CaRhSi3 (space group I4mm) | PBEsol | compression modulus: 112 GPa